Calculated properties

At the DFT (r2SCAN) level, V₂Al (#139) shows a heat of formation of -0.23 eV/atom.